Simulation summary

compound & symmetry & theory & result \\
\hline
CoHf$_2$Sc & Cmcm, no. 63 & r2SCAN & product of resistivity and electron mean free path along the least favourable axis 24.0 ×10⁻¹⁶ Ω m²; transport spin polarization P$_t$ 17 % \\
Ag$_5$In$_3$Mg$_2$ & C2/m, no. 12 & r2SCAN & product of resistivity and electron mean free path along the least favourable axis 17.5 ×10⁻¹⁶ Ω m² \\